DFT results

## Rh₅Pb₃ (space group Cmmm)
PBEsol results
calculated energy band gap: 0.00 eV

## InSbO3 (space group R3m), at 6 GPa
HSE06+BSE results
E_b (lowest direct exciton): 0.423 eV
E_X (lowest bright state): 4.508 eV
n at 589 nm including e–h interaction: 2.266

## ZrAgZn (space group P-6m2)
HSE06 results
calculated energy band gap: 0.00 eV

## ordered Ga₀.₂Al₀.₈P₀.₂Sb₀.₈ (space group R3m), (0001)-plane biaxial strain: +1%
HSEsol results
calculated minimum direct band gap: 0.707 eV